DFT results

HSE12s run on LaCrCl2F4 (I4/mmm), +2% biaxial strain in the (001) plane finished: calculated band gap = 4.71 eV
DFT-LDA run on monoclinic ordered Bi₂S₀.₅Se₀.₅Te₂ (Cm) finished: calculated smallest direct gap = 0.603 eV